GdSeF in P4/nmm was studied in HSE06 hybrid DFT, where its CBM effective mass equals 0.36 m_e.
Within vdW-DF-cx, CsCl-type barium telluride ((001) biaxial strain, ε_∥ = -1.5%, ε_⊥ = 0) is found to have an E(ε) − E(0) of 5.199 meV/atom and a mean biaxial stress (tension positive) of -1.620 GPa.
Within PET-OMAD-S (machine-learned potential), SnAlMo3Nb3 in R3 is found to have a ΔH_f of -0.2 eV/atom.
Within CHGNet 0.3.0 (machine-learned potential), CrBaSO in P2_1/m is found to have a V/N of 21 Å3/atom.